First-principles data

crystal	case	functional	remark	result
a-Si3N4 surface bearing 4.3 NH2 groups and 4.3 NH groups per nm²	reaction N-H* + HfCp(NMe2)3 → N-Hf(C5H5)(NMe2)2* + HNMe2 (HfCp(NMe2)3 = (cyclopentadienyl)tris(dimethylamido)hafnium) at a full inhibitor layer of acetic acid (bound by AcOH + NH2* → C2H3O2* + NH3; 4.3 per nm²), 1.16 nm² cell	r2SCAN+rVV10	not checked against measurements; from a constrained structure, not a true saddle; its edge-sharing tetrahedra may be unusually reactive; one patch of a glass that a learned potential made; the slab has a lower form	ETS − E(separated reactants) 1.17 eV; surface reaction barrier starting from the adsorbed state 2.05 eV; change in transition-state energy due to the inhibitor (inhibited − uninhibited, most favorable site on each) 1.66 eV
amorphous SiO2 with 4.1 OH per nm²	reaction [C2H3O2]* + Hf(OiPr)4 → OiPr* + [C2H3O2]Hf(OiPr)3 (Hf(OiPr)4 = tetraisopropoxohafnium) at a full inhibitor layer of acetic acid (bound by AcOH + OH* → C2H3O2* + H2O; 3.4 per nm²), less one molecule per cell,, 1.45 nm² cell	rev-vdW-DF2//r2SCAN+rVV10	not checked against measurements; an unconfirmed saddle; one patch of a glass that a learned potential made; the slab has a lower form	ETS − E(separated reactants) -0.66 eV; surface reaction barrier starting from the adsorbed state 0.78 eV
a-HfO2 slab with 6.7 surface OH per nm²	reaction O-[C3H9Si]* + Hf(NMe2)4 → O-Hf(NMe2)3* + [C3H9Si]NMe2 (Hf(NMe2)4 = tetrakis(dimethylamido)hafnium) at a full inhibitor layer of hexamethyldisilazane (bound by SiMe3(NHSiMe3) + H* → SiC3H9* + SiC3H11N; 2.5 per nm²), 1.19 nm² cell	rev-vdW-DF2//r2SCAN+rVV10	not checked against measurements; an unconfirmed saddle; one patch of a glass that a learned potential made; other bonds change too	ETS − E(separated reactants) 1.06 eV; surface reaction barrier starting from the adsorbed state 1.75 eV
bare (0001) face of ruthenium	reaction Ru(EtCp)(dmpd) → C14H19Ru* + H* (by C-H scission; Ru(EtCp)(dmpd) = (2,4-dimethylpentadienyl)(ethylcyclopentadienyl)ruthenium), 1.01 nm² cell	rev-vdW-DF2//r2SCAN+rVV10	r2SCAN+rVV10 missed its lab check on barriers; a lower path may exist	ETS − E(separated reactants) -1.16 eV
Si27C18O45H54 model of porous organosilicate glass (SiCOH) with two methyls for every three silicon atoms	reaction Si-O + H2O → Si-OH + H-O of one molecule with one Si-O bond, at one 1.63 Å bond picked as typical, with the attacked Si bonded to 3 O and 1 C, and the leaving O to 2 Si at an angle of 133° to the bond	PBE0-D3(BJ) on r2SCAN+rVV10 geometries	barely checked against measurements; the glass is a bond-switching model; probably about 0.2 eV too low, to judge by coupled cluster on molecules	ΔE‡ (relative to the separated gas molecule and glass) 1.53 eV; activation energy relative to the molecule's lowest-energy state next to the bond 1.83 eV
a-Al2O3 with 7.2 F/nm²	reaction HfCl4 → HfCl3* + Cl*, 1.11 nm² cell	r2SCAN+rVV10	this method missed its lab check on barriers; an unconfirmed saddle; one patch of a glass that a learned potential made; the slab has a lower form	ETS − E(separated reactants) -1.41 eV
bare W(110)	reaction [C5H4N]* + Ru(EtCp)2 → EtCp* + [C5H4N]Ru(EtCp)* (Ru(EtCp)2 = bis(ethylcyclopentadienyl)ruthenium) at a full inhibitor layer of pyridine (bound by pyridine → C5H4N* + ½ H2; 4.7 per nm²), less one molecule per cell,, 1.48 nm² cell	r2SCAN+rVV10	not checked against measurements; from a constrained structure, not a true saddle	ETS − E(separated reactants) 2.30 eV; surface reaction barrier starting from the adsorbed state 3.60 eV